According to DFT-r2SCAN, the germanium-chlorine pair (Ge_{Si}–Cl_{i}) in diamond cubic Si (Fd-3m) (charge +1, C1 symmetry, atom: the defect's Cl, with 2 Si as neighbours) (remark: may depend on the cell's size and k-points) has a Si–Cl–Si bond angle of 135 deg.